tantalum nitride (TaN) (P-62m, hexagonal), S at a vacancy trap on the N sublattice, S coordinated by 5 Ta and 2 N, vacancy formation energy included, S referenced to S2 gas and removed N to elemental N | RPBE on rescaled r2SCAN geometries (remark: not checked against measurements) | E_sol (no ZPE): 3.19 eV | E_sol incl. r2SCAN ZPE: 3.26 eV
As-for-Ga substitution in a freestanding monolayer of GaSe | HSE (remark: such sites, shapes and spins missed their lab check) | net spin magnetic moment (q = -2): 0.0 μ_B | As–Ga bond length to the nearest neighbor (q = -2): 2.40 Å | net atomic charge of As from Bader analysis, charge state -2: -0.24 e
Ti-doped antipolar orthorhombic Pbca HfO2 with 12.5% of the cation sites occupied by Ti, on a (001) polar-phase template at -2% epitaxial strain, in its own energetically favored orientation, one Hf28Ti4O64 quasirandom configuration | HSE06 on r2SCAN+rVV10 geometries (remark: not checked against measurements) | theoretical VBM–CBM gap (counting any defect levels): 4.61 eV
cubic BAs (F-43m), Au on B's site | r2SCAN with HSE06 band edges (remark: spin-orbit coupling matters here, and is left out; less sure for a partly filled d or f shell) | E(+/0) - E_VBM: 0.48 eV | E_CBM - E(+/0): 1.35 eV | E(0/-) - E_VBM: 1.03 eV | E_CBM - E(0/-): 0.80 eV
(CH3)2NNH2(ads) on Br-precovered Mo(110) with an Br areal density of 5.3 × 10^14 cm⁻², A = 1.12 nm² | RPBE//rev-vdW-DF2 (remark: the same calculation in rev-vdW-DF2 missed its lab check on clean surfaces) | E_ads (negative if bound): 0.33 eV | change in adsorption energy relative to the clean surface (positive = weaker binding): 0.95 eV
a free-standing (101) film of 6 cation layers cut from tetragonal (P42/nmc) Hf0.5Zr0.5O2, indexed on a 3.6 × 3.6 × 5.2 Å cell, Hf and Zr in alternate planes, with 2 H2O taken up on each face, doped with 1 Ti for Hf per 45 Å² cell, dopants in the outermost cation layer at the face with the higher vacuum level before doping | r2SCAN+rVV10 (remark: not checked against measurements; sensitive to the arrangement of H) | mean bond-vector displacement upon doping in cation plane 1, counted from the undoped film's higher-vacuum-level face: 0.13 Å | mean bond-vector displacement upon doping in cation plane 2, counted from the undoped film's higher-vacuum-level face: 0.08 Å | mean bond-vector displacement upon doping in cation plane 3, counted from the undoped film's higher-vacuum-level face: 0.03 Å | mean bond-vector displacement upon doping in cation plane 4, counted from the undoped film's higher-vacuum-level face: 0.01 Å | mean bond-vector displacement upon doping in cation plane 5, counted from the undoped film's higher-vacuum-level face: 0.01 Å | mean bond-vector displacement upon doping in cation plane 6, counted from the undoped film's higher-vacuum-level face: 0.01 Å
transition state of the gas-phase protolysis Ir(Me-amd)(CO)2 + HCOOH → Ir(HCOO)(CO)2 + HMe-amd, singlet path; HMe-amd: N,N'-dimethylacetamidine, Me-amd: N,N'-dimethylacetamidinate | ωB97X-D3(BJ) | r(Ir–N) for the bond being broken: 2.14 Å | Mayer bond order of the breaking Ir–N bond: 0.77 | r(H–O) for the bond being broken: 1.46 Å | Mayer bond order of the breaking H–O bond: 0.32 | d(Ir–O) of the forming bond: 2.44 Å | Mayer bond order of the incipient Ir···O bond: 0.18
Si3N4/Si(001), N atom (bonded to 1 H at 1.01 Å and 2 Si at 1.72 to 1.73 Å; bonded to the added H; 0.4 Å into the amorphous Si3N4 from the interface) at interstitial H (charge 0; spin moment 1 μB; 0.3 Å into the Si from the interface) in a stack | HSE06 ΔSCF (remark: atoms' shifts narrowly missed their lab check; one small model of the interface; the mean of any spin-split line; the H stays a proton, with its electrons on the stack's own atoms) | N 1s CLS vs. mean BE inside defect-free a-Si3N4: -0.21 eV
HZO (HfZrO4) (Pc, monoclinic), substitutional Al impurity at the Zr site neighboring a substitutional W impurity at the Hf site, polar orthorhombic phase, Hf and Zr in alternate (001) planes, charge -3, spin 1, about C1 symmetry, nucleus: O with 1 Hf at 2.03 Å, 1 Zr at 2.08 Å and 1 W at 2.10 Å, 2.1 Å from the atom with the most spin | HSE | isotropic part of the ¹⁷O hyperfine tensor: 3.22 MHz | ¹⁷O anisotropic hfi parameter (A∥ − a)/2: 2.40 MHz | net spin within the atom's Voronoi cell: 0.072 electrons | s-orbital spin population in the atom's PAW sphere: -0.001 electrons | site-projected net spin of p character (PAW sphere): 0.013 electrons
aqueous-phase rupture of the Si–O linkage by the HF2⁻ ion in gallium silicate modeled as the cluster Si(OH)3-OGa(OH)2(H2O), 3 added explicit waters, c(etchant) = 1 mol/L, along the associative path | PBE0-D3(BJ)/SMD//B3LYP-D4 (remark: this method missed its lab check; the metal has fewer neighbors than in many solids, so may react far more easily than its film; the metal may hold too few waters; forms with a further bridge, which can be much lower, were left out) | activation free energy at 25 °C (largest rise from the reactants or any earlier minimum): 41.4 kJ mol⁻¹ | lg(k/s⁻¹) per bond from Eyring theory at 25 °C and c(etchant) = 1 mol/L: 5.5
ZnSe (F-43m) with Ga on 6.25% of the Zn sites (1.4×10²¹ cm⁻³), periodic array of neutral dopants, at the undoped r2SCAN lattice, no spin-orbit coupling | HSE06 on r2SCAN geometries (remark: not checked against measurements; its carriers are neither clearly free nor bound; the conduction band edge is ill-defined) | dopant-induced energy shift of the lowest level arising from conduction-band-edge splitting in the majority-spin channel: -0.586 eV | spectral weight of the lowest sublevel of the split conduction band edge (majority spin): 70 % | doping-induced shift of the second-lowest majority-spin CBM sublevel: 0.747 eV | percentage spectral weight of the second-lowest split CBM level, majority-spin channel: 29 %
sapphire (alumina), substitutional Ca impurity at the Al site neighboring a substitutional Ca impurity at the Al site, most favourable atomic arrangement for each defect charge | HSE (remark: the supercell may bias an open shell's anisotropy; not checked against measurements) | CTL (0/-1) referenced to the valence band edge, cell volume changed hydrostatically by -1.5%: 1.462 eV | CTL (0/-1) referenced to the valence band edge, cell volume changed hydrostatically by +1.5%: 1.526 eV | CTL (0/-1) referenced to the valence band edge, -2% in-plane biaxial strain on (001): 1.400 eV | CTL (0/-1) referenced to the valence band edge, +2% in-plane biaxial strain on (001): 1.393 eV | thermodynamic transition level (0/-1) relative to the valence band maximum, uniaxial stress along [100] giving -1% strain, energetically preferred orientation: 1.486 eV | thermodynamic transition level (0/-1) relative to the valence band maximum, uniaxial stress along [100] giving +1% strain, energetically preferred orientation: 1.480 eV
amorphous Na2Si2O5, one H2O molecule, at one cell's bottleneck, in a ring of 1 Na, 5 Si and 6 O atoms, centred 2.21 Å from the nearest atom of the undisturbed glass, closest contact H to O 1.58 Å | r2SCAN+rVV10 (remark: not checked against measurements; a learned potential made the glass; for the intact gas, which may also react with the glass; a lower path may be missing) | percolation barrier for permeation through the glass, measured from the free gas: 0.03 eV | diffusion energy barrier ΔE_diff (top of the easiest pathway through the glass, with the lowest-energy site as zero): 1.35 eV | zero-point contribution to the permeation barrier: 0.14 eV
In-Ga-O in the amorphous phase (In:Ga at. ratio 2:1), O atom (neighbours In at 2.06 Å (which has 6 O), In at 2.09 Å (5 O), In at 2.12 Å (6 O), In at 2.36 Å (6 O)), pristine, quenched model 4, 1 eV broadening, energies calibrated against the measured ZnO peak | r2SCAN with half a core hole (remark: not checked against measurements; a learned potential made the glass) | O K-edge absorption cross section at the 1st of 4 peaks: 1.06 Mb | X-ray absorption cross-section σ at the 2nd of 4 O K-edge peaks: 0.79 Mb | O K-edge XANES intensity at the top of peak 3 of 4 (as a cross section): 0.99 Mb | σ_abs at the 4th of 4 O K-edge maxima: 0.46 Mb
reaction Ni(iPr-dad)2* → Ni(iPr-dad)* + iPr-dad* on Al/Ni-terminated NiAl(110) precovered with 1.8 CH3CH(CH2)CH3 per nm², 1.64 nm² cell, iPr-dad: 1,4-diisopropyl-1,4-diazabutadiene | RPBE//rev-vdW-DF2 (remark: DFT didn't follow the whole path; the clean surface's value is doubtful) | ETS(covered) − ETS(clean), both relative to the gas phase: 1.80 eV
Ru (P63/mmc), off-center O on Ru's site | r²SCAN (remark: not checked against measurements) | ΔEf relative to the most stable O site: 0.30 eV
clean m-ZrO2(-111), F atom (bonded to H, and to Zr of the surface; donating an H bond to O) of intact adsorbed HF, coverage 0.75 × 10¹⁴ cm⁻² | PBEsol ΔSCF on r2SCAN+rVV10 geometries (remark: not checked against measurements; at best metastable, as a reacted form is lower) | F 1s binding energy shift relative to F bonded to H in gas-phase HF: -3.36 eV
aqueous-phase hydrolysis of the Ge-Si linkage by water in the GeH2(SiH3)-SiH3 cluster representing SiGe, no further explicit solvent waters, etchant at 1 M, direct pathway, no adduct | LC-ωPBE-D3(BJ)/SMD//B3LYP-D4 (remark: this method missed its lab check; ωB97M-V's barriers for Ge and SiGe are far above those from measured etch rates) | activation free energy at 25 °C (largest rise from the reactants or any earlier minimum): 232.1 kJ mol⁻¹ | log10 of the reaction rate per bond in 1/s from the Eyring equation for pure water at 25 °C: -27.9
rutile TiO2 (P42/mnm), Al on Ti's site, net spin 1 μB at charge 0 and 0 μB at charge -1 | HISS + one-dimensional multiphonon theory with HSE06 coupling (remark: depends on the cell's size; the host also self-traps holes; from an extrapolated curve; other routes probably dominate; such values missed their lab check badly, and real capture can be far faster) | direct NMP hole capture cross section, 300 K, charge state -1: 6.6e-15 cm²
the aqueous cleavage of the Ti-N bond of Ti(OH)3-NHTi(OH)3 (a cluster model of the oxidised surface of a nitride of Ti) by two HF, 3 further explicit waters, etchant at 1 mol/L, its parts already together, a path on which the metal first binds the new group | LC-ωPBE-D3(BJ)/SMD//B3LYP-D4 (remark: this method missed its lab check; includes the metal's uptake of water; the metal may hold too few waters; forms with a further bridge, which can be much lower, were left out) | relative Gibbs energy of the post-reaction complex (25 °C, separated reactants as zero): -169.9 kJ mol⁻¹
oxygen at a Σ5 (001) twist grain boundary in face-centered cubic iridium, 1.35 at/nm² of solute | r²SCAN (remark: this method missed its lab check) | segregation energy at the most favorable segregation site, referenced to the lowest-energy bulk Ir site (negative means segregation is favorable): -1.39 eV
FeSi2 (P4/mmm), randomly placed Si vacancies, 6.2 per 100 lattice sites, or 9% of the Si sites, begun with parallel moments | r2SCAN on PBEsol geometries (remark: not fully relaxed; this functional tends to overestimate metals' moments) | DOS at EF: 0.28 states/(eV atom)
post-reaction complex of the gas-phase protolysis Ni(CH2CHCH2)2 + CH3CH2OH → Ni(CH2CHCH2)(CH3CH2O) + CH3CHCH2, total electron spin 0 | ωB97X-D3(BJ) | ΔS(298 K, 1 bar) relative to separated reactants: -157.7 J/(mol K) | total Hirshfeld charge of the reactant 1 fragment: 0.27 e
clean (110)-oriented InAs surface, surface As atom (bonded to 3 In, and to Zn of the adsorbate; 0.3 Å below the adsorbate-free surface's top heavy atom) beside the adsorbed product of the step ZnEt2 → ZnEt* + Et*, coverage 0.64 × 10¹⁴ cm⁻² | r2SCAN on r2SCAN+rVV10 geometries (remark: the product may have lower forms) | ground-state Bader charge of As: -0.80 e | final-state Bader charge of As, including the core-hole charge: -0.81 e
4H-SiC (P63mc), S on C's site next to Ti on Si's site, 4H polytype, charge 0, spin 1, on the quasi-cubic site of C and the quasi-cubic site of Si, about C3v symmetry, nucleus: C with 4 Si at 1.87 to 1.89 Å, 4.06 Å from the atom with the most spin, mean of 6 alike | r2SCAN on HSE06 geometries (remark: in a test radical the isotropic part was over 25% off the all-electron value) | ¹³C Fermi contact term a: 7.63 MHz | dipolar part of the ¹³C hyperfine interaction, (A∥ − A_iso)/2: 0.46 MHz
wurtzite AlN (P63mc), Y on Al's site next to Zr on Al's site, charge +1, atom: Zr with 5 N at 2.03 to 2.76 Å, part of the defect | HSE06 ΔSCF on r2SCAN geometries (remark: such values missed their lab check, which had only other elements) | Zr 3d XPS chemical shift vs. Zr on the Al site (q = +1): -0.19 eV
amorphous SiO2 with 4.1 F per nm², etch step (*O)2SiF2 + CF3(g) → (*O)SiF2(CF3) + *O• (CF3• breaking the Si-O back bond, from the Si side; once the site has reacted with 1 HF), at a site where one Si atom starts bonded to F at 1.56, F at 1.57, O at 1.60, O at 1.60 Å, 1.45 nm² cell | r2SCAN+rVV10 (remark: one patch of a glass that a learned potential made; one site of one small amorphous model; the surface is metastable, as it has a lower form) | Si-C separation at the saddle point (bond formed in the reaction): 1.94 Å | r(Si-O) at the TS, bond broken: 2.01 Å | lower bound on the barrier's imaginary frequency along the reaction coordinate at the transition state: 279 cm^-1
RuO4 adsorbed on aminated monoclinic HfO2(001), with 3.8 bridging NH2 and 3.8 bridging OH per nm², molecular adsorption, coverage 0.95 nm⁻² | ωB97M-V//r2SCAN+rVV10 (remark: not checked against measurements; the surface is metastable, as it has a lower form) | adsorption energy E_ads (negative = exothermic): -0.52 eV
AlSc (Pm-3m, cubic), S in an interstitial position, energetically preferred site, S with 2 Al and 4 Sc neighbors | r²SCAN | q_Bader(S): -2.03 e | V_Bader(S): 21.7 Å3
amorphous In-Zn oxide (In:Zn = 5:1), Zn atom (bonded to 3 O; to 4 O without the defect; 1.71 Å from the defect) at an O vacancy (charge 0; the missing O was bonded to 2 In and 1 Zn; nearest metals Zn at 1.7 Å, In at 2.1 Å, In at 2.5 Å, Zn at 2.7 Å and In at 3.0 Å) | LAK on r2SCAN geometries (remark: such values missed their lab check; a learned potential made the glass; it may ionize in a larger cell; the sign means little, as η is near 1) | electric quadrupole interaction constant C_Q(⁶⁷Zn): -9.3 MHz
isolated TiO2(101) slab of 6 cation layers cleaved from bulk anatase (I41/amd), 2×1 in-plane supercell, bare slab, 2 Dy replacing Ti plus 1 O vacancy in a 39 Å² cell, dopants in the film's middle layers | r2SCAN+rVV10 (remark: not checked against measurements) | average change in bond vectors upon doping, cation layer 1 counted inward from the surface, mean over both sides: 0.05 Å | average change in bond vectors upon doping, cation layer 2 counted inward from the surface, mean over both sides: 0.19 Å | average change in bond vectors upon doping, cation layer 3 counted inward from the surface, mean over both sides: 0.52 Å
second transition state for Hf–O bond cleavage in Hf(OH)3-OHf(OH)3 (HfO2 cluster model) by HF in aqueous solution, 4 further explicit waters, etchant at 1 mol/L, a path on which the metal first binds the new group; at this point: 2 H transfers | ωB97M-V/SMD//B3LYP-D4 | WBI(Hf–O_leaving): 0.32 | charge of the central Hf in Knizia's intrinsic atomic orbital scheme: 1.76 e | IAO atomic charge on the departing O atom: -0.76 e